Crystal, Symmetry, System, Theory, Remark, Result
orthorhombic Ru3Ir, "Pmm2, No. 25", -0.75% isotropic strain within the (010) plane, PET-MAD-S 1.6 (machine-learned potential), -, E_strain 2.712 meV/atom; direction-averaged in-plane stress σ_ip (positive for tension) -4.344 GPa
hexagonal molybdenum mononitride (MoN), "P6_3/mmc, No. 194", +1.6% [0001] uniaxial strain, SevenNet-0 (machine-learned potential), -, E_strain 5.280 meV/atom; tension-positive uniaxial stress 10.50 GPa
GeO2, Pccn, +4.5% biaxial strain in the (001) plane, DFT (PBEsol), -, E_strain 24.87 meV/atom; direction-averaged in-plane stress σ_ip (positive for tension) 6.007 GPa
GeBi4Te7, P-3m1, +2% biaxial strain in the (0001) plane, rev-vdW-DF2, -, E_strain 5.023 meV/atom; direction-averaged in-plane stress σ_ip (positive for tension) 1.208 GPa
monoclinic Ga5AlSb6, "Cm, No. 8", under +1.8% shear between [010] and [100], PET-OMat-S+D3(BJ) (machine-learned potential), -, E_strain 0.703 meV/atom; shear stress σ_s 0.427 GPa
hexagonal InGa2N3, "P6_3mc, No. 186", +1% [11-20] uniaxial strain, DFT (PBEsol), -, E_strain 0.724 meV/atom; tension-positive uniaxial stress 2.188 GPa
trigonal Ga2SeS, "P3m1, No. 156", +3% [1-100] uniaxial strain, SevenNet-l3i5+D3(BJ) (machine-learned potential), -, E_strain 4.558 meV/atom; tension-positive uniaxial stress 2.123 GPa
orthorhombic SnGeO4, "Pmn2_1, No. 31", +1.5% [100] uniaxial strain, MACE-MPA-0+D3(BJ) (machine-learned potential), -, E_strain 2.070 meV/atom; tension-positive uniaxial stress 4.076 GPa
monoclinic WTiO4, "C2/m, No. 12", "-1.5% biaxial strain in (001), no Poisson relaxation", MACE-MPA-0 (machine-learned potential), -, E_strain 6.476 meV/atom; direction-averaged in-plane stress σ_ip (positive for tension) -5.581 GPa
trigonal In3GaSe3S, "P3m1, No. 156", -1.6% isotropic strain within the (0001) plane, PET-OMAD-S+D3(BJ) (machine-learned potential), -, E_strain 4.019 meV/atom; direction-averaged in-plane stress σ_ip (positive for tension) -1.595 GPa
trigonal Cu4InGa3O8, "P-3m1, No. 164", +3% isotropic strain within the (0001) plane, SevenNet-l3i5 (machine-learned potential), -, E_strain 14.31 meV/atom; direction-averaged in-plane stress σ_ip (positive for tension) 6.046 GPa
NbCrN2, P4/mmm, -1.5% uniaxial strain along [100], DFT (PBEsol), doubtful, E_strain 2.851 meV/atom
orthorhombic MnFePd3Ni3, "Amm2, No. 38", +1.5% isotropic strain within the (001) plane, PET-OMat-S (machine-learned potential), -, E_strain 3.294 meV/atom; direction-averaged in-plane stress σ_ip (positive for tension) 2.599 GPa
monoclinic Co2GeSi, "P2_1, No. 4", +1.5% [100] uniaxial strain, MACE-MPA-0+D3(BJ) (machine-learned potential), -, E_strain 2.231 meV/atom; tension-positive uniaxial stress 4.151 GPa
trigonal WAlN2, "P3m1, No. 156", +2.4% isotropic strain within the (0001) plane, PET-OMAD-S (machine-learned potential), -, E_strain 19.71 meV/atom; direction-averaged in-plane stress σ_ip (positive for tension) 10.95 GPa
Sc2BiSbSe4Te2, -, "freestanding sheet, biaxially strained in plane by -1%", PET-OMat-S (machine-learned potential), -, E_strain 1.662 meV/atom; mean in-plane 2D stress (positive = tensile) -0.940 N/m